DFT results

According to MACE-MPA-0 (machine-learned potential), Se substituting for P (next to 2 Al and 2 Ga) in GaAl3P2Sb2 (space group Cm) (1 in 12) has a substitution energy E_sub of 0.00 eV.

According to r2SCAN+D3(BJ), P substituting for N (next to 3 Nb and 3 V) in Nb3V2N5 (space group P-6m2) (1 in 20) has a substitution energy E_sub of 2.95 eV.